Simulation summary

crystal & space group & system & theory & result \\
\hline
Bi2Sb4SeTe8 & #8 & +3% biaxial strain in the (100) plane & PBE+D3(BJ) & E_strained − E_unstrained 8.463 meV per atom; average in-plane stress (σxx + σyy)/2 (tensile > 0) 1.315 GPa \\
MgCdS2 & #156 & - & DFT-LDA & lattice parameter a 4.037 angstrom; lattice parameter c 6.519 angstrom; calculated density 3.625 g/cm^3; avg. NN distance rNN 2.446 angstrom \\